First-principles data

ωB97M-V//ωB97X-D3(BJ) predicts that gaseous GeCl3(NC4H8) (name: trichloro(pyrrolidino)germane) (remark: not checked against measurements) has a vertical ionisation energy (VIE) of 9.05 eV, an adiabatic ionization potential of 8.17 eV, an adiabatic electron affinity Eea of 1.41 eV and a VDE of the anion of 3.15 eV. CCSD(T)//ωB97X-D3(BJ) predicts that gaseous Mg(NH2)(OiPr) (name: amido(isopropoxo)magnesium) (remark: not checked against measurements) has a vertical ionisation energy (VIE) of 8.90 eV, an adiabatic ionization potential of 8.63 eV, an adiabatic electron affinity Eea of 0.35 eV and a VDE of the anion of 0.98 eV. B2GP-PLYP-D3(BJ)//ωB97X-D3(BJ) gives gaseous POBr (name: bromooxophosphorus) (remark: not checked against measurements) a vertical ionisation energy (VIE) of 10.89 eV, an adiabatic ionization potential of 10.60 eV, an electron affinity at the fixed neutral geometry of 1.16 eV, an adiabatic electron affinity Eea of 1.52 eV and a VDE of the anion of 1.76 eV. PBE0-D3(BJ)//ωB97X-D3(BJ) predicts that gaseous InMe(OEt) (name: ethoxo(methyl)indium) (remark: not checked against measurements) has a vertical ionisation energy (VIE) of 7.38 eV, an adiabatic ionization potential of 6.40 eV, an electron affinity at the fixed neutral geometry of 1.25 eV, an adiabatic electron affinity Eea of 1.66 eV and a VDE of the anion of 1.97 eV. B2GP-PLYP-D3(BJ)//ωB97X-D3(BJ) predicts that gaseous CuCp(OH2) (name: aqua(cyclopentadienyl)copper) (remark: not checked against measurements) has a vertical ionisation energy (VIE) of 6.99 eV, a first adiabatic ionization energy (cation relaxes to a rearranged structure) of 6.79 eV, an electron affinity at the fixed neutral geometry of 0.20 eV, an EA_ad (anion is a loosely bound fragment complex) of 0.27 eV and an anion vertical detachment energy (anion consists of loosely bound fragments) of 1.53 eV. ωB97M-V//ωB97X-D3(BJ) gives gaseous GaF2(OH) (name: difluoro(hydroxo)gallium) (remark: not checked against measurements) a vertical ionisation energy (VIE) of 12.88 eV, an adiabatic ionization potential of 11.86 eV, an electron affinity at the fixed neutral geometry of 0.28 eV, an adiabatic electron affinity Eea of 1.38 eV and a VDE of the anion of 2.73 eV. PBE0-D3(BJ)//ωB97X-D3(BJ) gives gaseous SiMe2 (name: dimethylsilicon) (remark: not checked against measurements) a vertical ionisation energy (VIE) of 8.04 eV, an adiabatic ionization potential of 7.56 eV, an electron affinity at the fixed neutral geometry of 0.42 eV and a VDE of the anion of 0.61 eV. ωB97M-V//ωB97X-D3(BJ) predicts that gaseous RuH2F (name: fluorodihydridoruthenium) (remark: not checked against measurements; a species has a lower, rearranged form) has a vertical ionisation energy (VIE) of 9.43 eV, a first adiabatic ionization energy (cation relaxes to a rearranged structure) of 8.35 eV, an electron affinity at the fixed neutral geometry of 1.33 eV and an adiabatic electron affinity Eea of 2.07 eV.